| Formula | Space group | experimental value | Theory | Result |
|---|---|---|---|---|
| ordered Ga₀.₅Al₀.₅Sb | P3m1, trigonal | Ga0.5Al0.5Sb (alloy, F-43m): Knoop hardness 3.29 GPa (polycrystal) | PBEsol | second-order elastic constant C44 22.85 GPa; Poisson's ratio (Voigt–Reuss–Hill average) 0.267; Vickers hardness (empirical model) 4.383 GPa; longitudinal sound speed in the polycrystalline material 4.327 km s⁻¹; v_t (polycrystal) 2.439 km s⁻¹; Θ_D (elastic) 263.1 K |
| SrRhSi₆ | P4/mmm, tetragonal | - | PET-MAD-S 1.6 (machine-learned potential) | second-order elastic constant C44 55.01 GPa; Poisson's ratio (Voigt–Reuss–Hill average) 0.299; longitudinal sound speed in the polycrystalline material 6.082 km s⁻¹; v_t (polycrystal) 3.253 km s⁻¹; Θ_D (elastic) 420.0 K |
| TiCd₂ | P6/mmm, hexagonal | - | HSE06 | second-order elastic constant C44 17.30 GPa; maximum local spin moment 1.377 Bohr magnetons |
| GaAl₂PAs₂ | I4̄m2, tetragonal | - | PET-OMat-S (machine-learned potential) | second-order elastic constant C44 52.74 GPa; Poisson's ratio (Voigt–Reuss–Hill average) 0.251; Vickers hardness (empirical model) 6.252 GPa; longitudinal sound speed in the polycrystalline material 5.787 km s⁻¹; v_t (polycrystal) 3.337 km s⁻¹; Θ_D (elastic) 389.8 K |
| RuPtZnAl | F-43m | - | PBEsol | second-order elastic constant C44 121.6 GPa; direction-averaged Drude plasma frequency 5.937 eV; orientation-averaged ρλ product 11.16 10⁻¹⁶ Ω m²; Poisson's ratio (Voigt–Reuss–Hill average) 0.291; longitudinal sound speed in the polycrystalline material 5.447 km s⁻¹; v_t (polycrystal) 2.957 km s⁻¹ |
| Sc₂ZrGaC | P4/mmm, tetragonal | - | PET-OMat-S (machine-learned potential) | second-order elastic constant C44 75.38 GPa; Poisson's ratio (Voigt–Reuss–Hill average) 0.187; longitudinal sound speed in the polycrystalline material 6.864 km s⁻¹; v_t (polycrystal) 4.258 km s⁻¹; Θ_D (elastic) 533.1 K |
| BaPd₂ | P6/mmm, hexagonal | - | PET-OMat-S (machine-learned potential) | second-order elastic constant C44 18.47 GPa; Poisson's ratio (Voigt–Reuss–Hill average) 0.311; longitudinal sound speed in the polycrystalline material 3.424 km s⁻¹; v_t (polycrystal) 1.794 km s⁻¹; Θ_D (elastic) 199.3 K |
| LaNiCu₂ | R3m, rhombohedral | - | PET-OMat-S (machine-learned potential) | second-order elastic constant C44 16.59 GPa; Poisson's ratio (Voigt–Reuss–Hill average) 0.352; longitudinal sound speed in the polycrystalline material 3.908 km s⁻¹; v_t (polycrystal) 1.866 km s⁻¹; Θ_D (elastic) 237.7 K |